Calculated properties

RbKS5 (Cm, #8), in the RbKSe5 lattice by LDA => electron band mass 1.36 m₀